Calculated properties

We ran r2SCAN meta-GGA on CeAuSn (P63/mmc) and found that its average Bader volume of Ce is 22.5 Å3, its average Bader volume of Au is 27.9 Å3 and its average Bader volume of Sn is 27.6 Å3.

We ran r²SCAN+U on WYBa2O6 (C2/m) and found that its average Bader volume of Ba is 22.8 Å3, its average Bader volume of Y is 11.8 Å3, its average Bader volume of W is 9.5 Å3 and its average Bader volume of O is 13.8 Å3.

When Ni3(AsO4)2 (P-1) is calculated with r²SCAN+U, the average Bader volume of Ni is 9.2 Å3, the average Bader volume of As is 7.4 Å3 and the average Bader volume of O is 12.2 Å3.

We ran r²SCAN+rVV10 on Rb6Cl5F (C2/m) and found that its average Bader volume of Rb is 28.5 Å3, its average Bader volume of Cl is 38.9 Å3 and its average Bader volume of F is 21.7 Å3.

When Ba2Pd4Ge3Bi (P-4m2) is calculated with r2SCAN meta-GGA, the average Bader volume of Ba is 24.9 Å3, the average Bader volume of Pd is 22.0 Å3, the average Bader volume of Ge is 20.1 Å3 and the average Bader volume of Bi is 25.8 Å3.

We ran r²SCAN+U on V4SrO10 (P-1) and found that its average Bader volume of Sr is 17.6 Å3, its average Bader volume of V is 6.9 Å3 and its average Bader volume of O is 14.3 Å3.

When Zr2Ta4In3C3 (C2/c) is calculated with r2SCAN meta-GGA, the average Bader volume of Zr is 13.7 Å3, the average Bader volume of Ta is 15.1 Å3, the average Bader volume of In is 23.7 Å3 and the average Bader volume of C is 12.2 Å3.

When Y2InSe (Cmcm) is calculated with r²SCAN+rVV10, the average Bader volume of Y is 17.5 Å3, the average Bader volume of In is 34.3 Å3 and the average Bader volume of Se is 33.6 Å3.

We ran r2SCAN meta-GGA on LuZn12 (I4/mmm) and found that its average Bader volume of Lu is 15.8 Å3 and its average Bader volume of Zn is 14.8 Å3.

We ran r2SCAN meta-GGA on Ag5IrSc6 (Immm) and found that its average Bader volume of Sc is 11.6 Å3, its average Bader volume of Ir is 30.7 Å3 and its average Bader volume of Ag is 26.3 Å3.

We ran r²SCAN+U on LiCe3P4O16 (P1) and found that its average Bader volume of Li is 3.7 Å3, its average Bader volume of Ce is 15.5 Å3, its average Bader volume of P is 2.8 Å3 and its average Bader volume of O is 14.9 Å3.

When Ba4CaSb3O12 (Im-3m) is calculated with r2SCAN meta-GGA, the average Bader volume of Ba is 22.6 Å3, the average Bader volume of Ca is 10.6 Å3, the average Bader volume of Sb is 9.8 Å3 and the average Bader volume of O is 13.8 Å3.

When MoV4Hf (F-43m) is calculated with r2SCAN meta-GGA, the average Bader volume of Hf is 14.6 Å3, the average Bader volume of V is 13.7 Å3 and the average Bader volume of Mo is 20.9 Å3.

When AlMo2C (R3m) is calculated with r2SCAN meta-GGA, the average Bader volume of Mo is 15.7 Å3, the average Bader volume of Al is 12.7 Å3 and the average Bader volume of C is 8.9 Å3.

We ran r2SCAN meta-GGA on PdBaO3 (C2/m) and found that its average Bader volume of Ba is 22.6 Å3, its average Bader volume of Pd is 11.0 Å3 and its average Bader volume of O is 12.6 Å3.

When Fe4GdP12 (Im-3) is calculated with r2SCAN meta-GGA, the average Bader volume of Gd is 15.3 Å3, the average Bader volume of Fe is 10.0 Å3 and the average Bader volume of P is 14.9 Å3.

When AlCo8Zr3 (R3m) is calculated with r2SCAN meta-GGA, the average Bader volume of Zr is 13.4 Å3, the average Bader volume of Co is 13.7 Å3 and the average Bader volume of Al is 11.4 Å3.

We ran r²SCAN+rVV10 on Cu2TlCsSe2 (Cmcm) and found that its average Bader volume of Cs is 37.0 Å3, its average Bader volume of Tl is 30.8 Å3, its average Bader volume of Cu is 17.3 Å3 and its average Bader volume of Se is 34.5 Å3.

We ran r²SCAN+U on NiMn2V3P6O24 (R3) and found that its average Bader volume of Ni is 8.5 Å3, its average Bader volume of Mn is 11.4 Å3, its average Bader volume of V is 6.8 Å3, its average Bader volume of P is 2.8 Å3 and its average Bader volume of O is 15.1 Å3.

We ran r2SCAN meta-GGA on Ag2BaP4 (Fddd) and found that its average Bader volume of Ba is 27.0 Å3, its average Bader volume of Ag is 20.9 Å3 and its average Bader volume of P is 21.1 Å3.

We ran r2SCAN meta-GGA on ZnIr4Y5 (P4/mmm) and found that its average Bader volume of Y is 14.3 Å3, its average Bader volume of Ir is 27.0 Å3 and its average Bader volume of Zn is 24.8 Å3.

When Tl2SrMgF6 (C2/m) is calculated with r2SCAN meta-GGA, the average Bader volume of Tl is 27.7 Å3, the average Bader volume of Sr is 16.0 Å3, the average Bader volume of Mg is 4.5 Å3 and the average Bader volume of F is 14.9 Å3.

We ran r2SCAN meta-GGA on YSc2CBi (P4/mmm) and found that its average Bader volume of Y is 16.0 Å3, its average Bader volume of Sc is 12.7 Å3, its average Bader volume of C is 19.1 Å3 and its average Bader volume of Bi is 42.6 Å3.

When K2Rb3CsI6 (C2/m) is calculated with r²SCAN+rVV10, the average Bader volume of Cs is 40.3 Å3, the average Bader volume of Rb is 30.9 Å3, the average Bader volume of K is 24.1 Å3 and the average Bader volume of I is 64.4 Å3.